Calculated properties

RPBE//r2SCAN+rVV10 run on CoCl2 surface with (10-14) orientation, ligand transfer Cl* + H(Me2amd) → Me2amd* + HCl (Me2amd = N,N'-dimethylacetamidinate), which hands Me2amd to a top Co atom (originally bonded to 5 Cl), cell area 1.49 nm² (remark: not checked against measurements; the product has a lower form) finished: energy change of reaction, separated reactants to products after desorption = 1.04 eV, desorption energy of the product molecule = -0.25 eV
PBEsol on r2SCAN geometries run on one Pt interstitial in FSG (SiOF) with 7% F, q = +1 e, Fermi level in mid-gap, arithmetic mean over the global-minimum sites of the cells (remark: not checked against measurements; the glass is a bond-switching model) finished: dissolution energy relative to bulk Pt = 5.11 eV, E_sol (ref. free Pt atom) = -1.31 eV
HSE06 on r2SCAN geometries run on GaN (P63mc) with Hg on 6.25% of the Ga sites (2.7×10²¹ cm⁻³), periodic array of neutral dopants, at the undoped r2SCAN lattice, no spin-orbit coupling (remark: not checked against measurements; the valence band edge is ill-defined) finished: theoretical mean energy of the second-lowest minority-spin in-gap impurity band relative to the VBM = 1.09 eV, theoretical bottom of the second-lowest minority-spin impurity band in the forbidden gap, referenced to the valence band top = 0.67 eV, theoretical maximum energy of the second-lowest minority-spin in-gap impurity band above the VBM = 1.39 eV, occupancy of the second-lowest minority-spin band of impurity states in the forbidden gap = 11 %, Hg weight of the second-lowest minority-spin in-gap impurity band = 20 %, percentage of the second-lowest-energy minority-spin dopant-induced gap band residing on atoms next to mercury = 65 %
PBE0-D3(BJ)//ωB97X-D3(BJ) run on NbBr5 + CH3CH(CH3)OH → Nb(CH3CH(CH3)O)Br4 + HBr (protonolysis, gas phase) (remark: the same calculation in ωB97M-V missed its lab check on transition metals' reaction enthalpies) finished: 298 K reaction enthalpy = -41.1 kJ mol⁻¹
ωB97M-V/SMD//B3LYP-D4 run on aqueous cleavage of the Si-O bond of SiF-O at a corner of the prism Si6O9, on the edge between its two triangles, whose other corners bear H (a cluster model of SiO2) by water (helped by H3PO4), with 3 extra explicit water molecules and 1 M etchant, via an associative route (remark: this method missed its lab check) finished: electronic energy change from the isolated reactants to the product complex = -39.5 kJ mol⁻¹
r2SCAN+rVV10 run on O vacancy near the interface of amorphous SiO2 on monolayer MoS2, 4.5 Å into the amorphous SiO2 from interface 1, total charge 0, reaction: Si-Si + H2O → Si-OH + H-Si (remark: one path at one site in one model; may include a change elsewhere in the stack; the reactants have a lower arrangement; not checked against measurements) finished: activation energy of the forward reaction = 2.06 eV
HSE06 on r2SCAN geometries run on indium zinc oxide (amorphous, 1 In per 1 Zn), Zn atom (neighbours O at 1.99, 2.01 and 2.03 Å; H at 1.66 Å; nearest metal Zn at 2.77 Å; 1.66 Å from the defect) at an O vacancy with one H 4.1 Å away (charge -1; as H on metal; the missing O was bonded to 2 In and 2 Zn; the metals nearest to the vacant site are Zn at 1.6 Å, In at 1.8 Å, In at 2.5 Å, In at 3.1 Å and Zn at 3.3 Å) (remark: such values missed their lab check; a learned potential made the glass; metals trap two of the electrons, and in HSE06 such forms are almost never as stable as charge +1) finished: ⁶⁷Zn C_Q = 20.5 MHz, η (EFG) = 0.78
HISS run on ordinary Si-Si bond in the interfacial region of SiO2 on relaxed Si0.75Ge0.25(001), depth in Si0.75Ge0.25 = 1.3 Å relative to interface 2, first-shell neighbours 2×O, 2×Si (remark: one site in one model; shallow levels aren't counted) finished: stable charge from the valence band maximum to the conduction band minimum of Si0.75Ge0.25 = 0.00 e